Simulation summary

At the r2SCAN+D4 level, a neutral vacant P site (Va<sub>P</sub>) (site 1 of 2) in Al4 As1 P3 (#38) (supercell size: 32 atoms, reference: pure elements) (remark: doubtful: it includes the strain energy of another functional's geometry) shows an energy of formation of 4.75 eV.
At the LDA level, As at the S position (As<sub>S</sub>) in 2H-WS<sub>2</sub> (biaxial ε<sub>∥</sub> = +2.4% on (0001), doping level 1/16) (remark: doubtful: it includes the strain energy of another functional's geometry) shows a ΔE<sub>sub</sub> of 1.98 eV.
According to PBEsol+D3(BJ), α-InI<sub>3</sub>O<sub>9</sub> (remark: doubtful: it includes the strain energy of another functional's geometry) has a heat of formation of -0.61 eV/atom.
According to PBEsol, a neutral vacant O site (Va<sub>O</sub>) (site 2 of 6) in Ga1 In1 O6 Zn3 (#160) (33 atoms/cell) has a calculated maximum gap around the Fermi energy of 0.382 eV and a calculated energy separation between the highest filled and lowest empty states of 0.382 eV. In experiments on Ga1 In1 O6 Zn3 (amorphous), the optical gap is 2.95 eV (298 K, nominal target composition, film Zn content differs, Tauc plot).
According to LDA, the (010) surface of Bi3SbS2Te4 (Cm) (8.5 Å film) has an ionisation energy of 4.83 eV.
At the B3LYP level, Mg2 N2 Sr1 (#164) shows a calculated maximum gap around the Fermi energy of 3.358 eV and a calculated energy separation between the highest filled and lowest empty states of 3.358 eV.
According to PBEsol, the Al1 Ga1 O3(0001) surface (#148) (17.7 Å slab) has an EA of 2.88 eV.
According to PBEsol, Hf2ZrCN2 (P-3m1) has a N(E) within ~0.4 eV of E<sub>F</sub> of 0.280 states/eV per atom.
At the r2SCAN level, the delta′-Ti<sub>2</sub>N(1 0 0) surface (#141) (4.1 Å slab) shows a N(E) within ~0.2 eV of E<sub>F</sub> of 0.492 states/eV per atom.
At the PBEsol level, the rock-salt TaC(0 0 1) surface (#225) (11.1 Å slab) shows a N(E) within ~0.2 eV of E<sub>F</sub> of 0.325 states/eV per atom.
At the PET-OMat-S (machine-learned potential) level, a neutral vacant Ge site (Va<sub>Ge</sub>) (site 2 of 2) in Ge2 N4 Si1 (#9) (supercell size: 28 atoms, reference: pure elements) shows an energy of formation of 7.66 eV.
According to HSE06@PBE, Ga3 In9 S1 Se6 Te5 (#157) (remark: doubtful: the gap is so narrow that the bands may be crossed or inverted) has a calculated E<sub>gap</sub> of 0.13 eV.
At the LDA level, a neutral vacant Si site (Va<sub>Si</sub>) (next to 3 C) in C1 Si3 (#156) (36 atoms/cell) shows a N(E) within ~0.4 eV of E<sub>F</sub> of 0.137 states/eV per atom.
At the PBE level, a neutral H interstitial in Ga3Li (R-3m) (under -1.6% of biaxial strain in the (111) plane, 36-atom cell) shows a N(E) within ~0.4 eV of E<sub>F</sub> of 0.328 states/eV per atom.
At the PBE+D3(BJ) level, Mo1 S4 W1 (#8) shows a mean atomic volume of 17.3 A^3/atom.
At the PBE level, Ge1 S3 Sc2 Se1 (#44) shows a CBM effective mass of 0.48 m0.